Calculations on an M-phase (P21/c) Hf0.5Zr0.5O2 (001) film with 6 layers of metal ions and vacuum on both sides (Hf planes alternating with Zr planes, HF coverage: 2 per 27 Å² cell on each face) with r2SCAN on r2SCAN+rVV10 geometries (remark: not checked against measurements; sensitive to the arrangement of H) yield a size of the vacuum-level shift from one face to the other of 1.25 eV.
With r2SCAN meta-GGA, we obtain for a Zn atom (bonded to 4 O; 3.94 Å from the defect) at an O vacancy holding one H (charge -1; as H on metal; the missing O was bonded to 1 In and 3 Zn; nearest metals In at 1.4 Å, Zn at 1.8 Å, Zn at 2.1 Å, Zn at 2.7 Å and Zn at 3.3 Å) in amorphous In-Zn oxide (In:Zn = 1:3) (remark: not checked against measurements; a learned potential made the glass; it may ionize in a larger cell; metals trap two of the electrons, and in HSE06 such forms are almost never as stable as charge +1; without the cell's charged background, about 0.2 eV higher per unit of positive charge; with the core hole its sign may differ) an initial-state ΔBE(Zn 1s) vs. the Zn mean in the defect-free film of -0.25 eV and an initial-state Zn 1s core-level shift (CLS) from the same atom's binding energy in the pristine structure of 0.12 eV.
With r2SCAN-D4/SMD//B3LYP-D4, we obtain for the Si-C bond-breaking step in wet etching of low-k OSG (modeled by the SiF3-CH3 cluster) by aqueous F⁻ (1 M etchant, 2 more waters treated explicitly, associative channel, distinct from the lowest-lying path found) (remark: this method missed its lab check; rough, as a constrained structure stands in for a saddle) an activation free energy at 25 °C (largest rise from the reactants or any earlier minimum) of 115.4 kJ mol⁻¹.
Calculations on interstitial Cl in amorphous InGaZnO4 (at a site where it rests at charge -1 as a chloride ion, with Cl bonded to In at 2.47 Å, In at 2.68 Å, Zn at 2.70 Å, In at 2.82 Å, Fermi level at the conduction band minimum, against ½Cl2) with r2SCAN meta-GGA (remark: a learned potential made the glass; not checked against measurements; one site in one model) yield an E^f (q = -1) of -0.67 eV.